Computed values

Ca3AlN3 in P21/c, interstitial N, in the growth that favours it most by r2SCAN with HSE06 band edges (remark: further charges may be stable) -> defect formation energy at mid-gap 2.08 eV
monoclinic Ge$_{3}$SeS$_{2}$ in P2$_{1}$/m, monoclinic, F substitutional on S, 2e site at (0.95, 0.25, 0.61), most favorable growth conditions for the defect by r2SCAN+rVV10 with HSE06 band edges -> defect formation energy at mid-gap 1.15 eV
monoclinic aluminum vanadate (AlVO$_{4}$) in C2/m, monoclinic, Cl substitutional on O, Wyckoff position 4i (0.14, 0, 0.01), at the chemical potential limit that most favours the defect by r2SCAN with HSE06 band edges (remark: further charges may be stable) -> defect formation energy at mid-gap 1.34 eV
triclinic silver dimolybdate, O-site vacancy, 2i site, fractional coordinates 0.17, 0.05, 0.67, in equilibrium with the competing phases the host would decompose into by r2SCAN with HSE06 band edges (remark: further charges may be stable) -> defect formation energy at mid-gap 1.93 eV
B3 beryllium sulfide, Al substitutional on Be, in the growth limit that most favours this defect by r2SCAN with HSE06 band edges -> defect formation energy at mid-gap -0.01 eV
4H-silicon carbide, Al substitutional on C, 2b site (1/3, 2/3, 0.44), under the growth conditions most favorable for the defect by r2SCAN with HSE06 band edges -> defect formation energy at mid-gap 7.40 eV
calcium-ferrite-type CaCo$_{2}$O$_{4}$, Ca on the Co site, 4c position, (x, y, z) = (0.06, 0.25, 0.39), growth chemical potentials minimizing the defect's E$_{form}$ by r2SCAN with HSE06 band edges (remark: further charges may be stable) -> defect formation energy at mid-gap 2.27 eV
monoclinic AgGeSbO$_{5}$ in C2/c, monoclinic, Ge on the Sb site, in the growth limit that most favours this defect by r2SCAN with HSE06 band edges (remark: further charges may be stable) -> defect formation energy at mid-gap 1.40 eV
rhombohedral Al$_{3}$O$_{3}$N in R$\bar{3}$m, rhombohedral, Mg substitutional on Al, 3a site (0, 0, 0), most favorable growth conditions for the defect by r2SCAN with HSE06 band edges (remark: further charges may be stable) -> defect formation energy at mid-gap 0.25 eV
monoclinic Tl$_{3}$BSe$_{3}$ in P2$_{1}$/m, monoclinic, B-site vacancy, in the growth limit that most favours this defect by r2SCAN+rVV10 with HSE06 band edges (remark: further charges may be stable) -> defect formation energy at mid-gap 0.50 eV
monoclinic pentabismuth heptaoxide nitrate (Bi$_{5}$O$_{7}$(NO$_{3}$)) in P2$_{1}$/c, monoclinic, Bi-site vacancy, position 4e, fractional coordinates 0.3, 0.56, 0.41, with the crystal's decomposition phases as atomic reservoirs by r2SCAN with HSE06 band edges -> defect formation energy at mid-gap 1.80 eV
tetragonal Hf$_{2}$Pd$_{2}$AlSb in I$\bar{4}$2d, tetragonal, Se substitutional on Sb, in the growth limit that most favours this defect by r2SCAN with HSE06 band edges -> defect formation energy at mid-gap 1.77 eV
tetragonal Ca$_{5}$Bi$_{3}$F in I4/mcm, tetragonal, H interstitial, in the growth limit that most favours this defect by r2SCAN+rVV10 with HSE06 band edges -> defect formation energy at mid-gap 0.59 eV
hexagonal zirconium disulfide (ZrS$_{2}$) in P6$_{3}$mc, hexagonal, Nb substitutional on Zr, in the growth limit that most favours this defect by r2SCAN+rVV10 with HSE06 band edges -> defect formation energy at mid-gap 0.59 eV
chalcopyrite BeSiN2 in I-42d, Be on Si's site, in the growth that favours it most by r2SCAN with HSE06 band edges -> defect formation energy at mid-gap 2.98 eV
Ge2TeSe in Pm, As on Ge's site, site 1b at 0.46 0.5 0.47, in the growth that favours it most by r2SCAN+rVV10 with HSE06 band edges (remark: further charges may be stable) -> defect formation energy at mid-gap 0.74 eV